Ga₂ZnCa in R3̄m | HSE | stiffness matrix element C13: 27.62 GPa | stiffness matrix element C33: 61.18 GPa | stiffness matrix element C44: 32.48 GPa | VRH Poisson's ratio: 0.229 | longitudinal wave speed c_L in a polycrystal: 4.375 km/s | polycrystalline transverse sound velocity: 2.593 km/s
ZnCaBr₂ in R3̄m | GGA-PBEsol | stiffness matrix element C13: 2.88 GPa | stiffness matrix element C33: 8.10 GPa | stiffness matrix element C44: 1.78 GPa | longitudinal wave speed c_L in a polycrystal: 2.029 km/s | polycrystalline transverse sound velocity: 1.152 km/s | θ_D from elastic constants: 117.3 K
Be₅Se₂Te₃ in I4̄m2 | HSE | stiffness matrix element C13: 43.88 GPa | stiffness matrix element C33: 113.0 GPa | stiffness matrix element C44: 58.48 GPa | VRH Poisson's ratio: 0.212 | longitudinal wave speed c_L in a polycrystal: 5.222 km/s | polycrystalline transverse sound velocity: 3.156 km/s
MoWS₂Se₂ in P6̄m2 | rVV10 | stiffness matrix element C13: 13.40 GPa | stiffness matrix element C33: 56.03 GPa | stiffness matrix element C44: 14.06 GPa | VRH Poisson's ratio: 0.236
MgSc2Hf in P4/mmm | GGA-PBEsol | stiffness matrix element C13: 48.00 GPa | stiffness matrix element C33: 83.18 GPa | stiffness matrix element C44: 58.01 GPa | directionally averaged bare plasma frequency: 3.021 eV | ab-plane unscreened plasma frequency: 3.500 eV | c-axis Drude plasma frequency: 1.697 eV
Sc3AlO6 in R-3 | GGA-PBEsol | stiffness matrix element C13: 138.2 GPa | stiffness matrix element C33: 262.4 GPa | stiffness matrix element C44: 88.10 GPa | VRH Poisson's ratio: 0.293 | longitudinal wave speed c_L in a polycrystal: 8.877 km/s | polycrystalline transverse sound velocity: 4.800 km/s
SnTi₂HfC₄ in P3m1 | GGA-PBEsol | stiffness matrix element C13: 118.7 GPa | stiffness matrix element C33: 164.0 GPa | stiffness matrix element C44: 58.24 GPa | VRH Poisson's ratio: 0.352 | longitudinal wave speed c_L in a polycrystal: 5.818 km/s | polycrystalline transverse sound velocity: 2.781 km/s
Cu₈Ni₃Co in P3̄m1 | GGA-PBEsol | stiffness matrix element C13: 109.3 GPa | stiffness matrix element C33: 327.3 GPa | stiffness matrix element C44: 60.17 GPa | largest normal-mode wavenumber at the simulation cell's Brillouin-zone center: 283.1 1/cm | maximum local spin moment: 1.547 Bohr magnetons | mixing enthalpy with respect to P3̄m1 NiCu₂ and P3̄m1 CoCu₂: 11.09 meV atom⁻¹
Ga₂PtV in P4/mmm | GGA-PBEsol | stiffness matrix element C13: 154.1 GPa | stiffness matrix element C33: 234.3 GPa | stiffness matrix element C44: 60.34 GPa | directionally averaged bare plasma frequency: 4.460 eV | ab-plane unscreened plasma frequency: 4.260 eV | c-axis Drude plasma frequency: 4.837 eV
Li₄OBrI in I4mm | GGA-PBEsol | stiffness matrix element C13: 17.40 GPa | stiffness matrix element C33: 31.90 GPa | stiffness matrix element C44: 17.63 GPa | VRH Poisson's ratio: 0.224 | longitudinal wave speed c_L in a polycrystal: 3.897 km/s | polycrystalline transverse sound velocity: 2.324 km/s
Cd3ZnTe4 in P3m1 | GGA-PBEsol | stiffness matrix element C13: 28.23 GPa | stiffness matrix element C33: 78.32 GPa | stiffness matrix element C44: 12.72 GPa | VRH Poisson's ratio: 0.341 | longitudinal wave speed c_L in a polycrystal: 3.285 km/s | polycrystalline transverse sound velocity: 1.615 km/s
RbCs₃S₂ in P4̄m2 | GGA-PBEsol | stiffness matrix element C13: 9.92 GPa | stiffness matrix element C33: 28.59 GPa | stiffness matrix element C44: 5.10 GPa | VRH Poisson's ratio: 0.321 | longitudinal wave speed c_L in a polycrystal: 2.616 km/s | polycrystalline transverse sound velocity: 1.342 km/s